r²SCAN predicts that ordered TaAs$_{0.5}$P$_{0.5}$ (space group Imm2) has a cell parameter a of 3.364 angstrom, a cell length b of 3.398 angstrom, a unit-cell parameter c of 11.57 angstrom, a crystal density of 11.75 g/cc and a mean nearest-neighbor separation of 2.550 angstrom.